compound & space group & functional & signed inversion gap at the HSE06 level (positive if normal, negative if inverted) [eV] & SOC-included electronic gap at the HSE06 level [eV] & topological gap (HSE06) [eV] \\
\hline
ScTaS₄ & P2/m, No. 10 & HSE06 with spin-orbit coupling & 0.70 & 0.58 & 0.00 \\
rock salt cadmium selenide & - & HSE06 with spin-orbit coupling & 1.74 & 0.27 & 0.00 \\